Task: estimate the r2SCAN ΔSCF on r2SCAN+rVV10 geometries result for a Cl atom (in C3H7Cl2Si; bonded to Si; one of 2 alike) of the adsorbed product of the step N-H* + Si(nPr)Cl3 → N-Si(nPr)Cl2* + HCl on β-Si3N4(0001) with 6.0 NH2 and 6.0 NH per nm² (coverage 0.67 per nm²) (remark: not checked against measurements; the product may have lower forms).
Answer: core-level Cl 2p3/2 binding-energy shift (relative to Cl bonded to Si in gaseous Si(nPr)Cl3) -2.17 eV, initial-state part of the Cl 2p3/2 shift (relative to Cl bonded to Si in gaseous Si(nPr)Cl3) -1.15 eV and final-state (screening) part of the Cl 2p3/2 shift (relative to Cl bonded to Si in gaseous Si(nPr)Cl3) -1.02 eV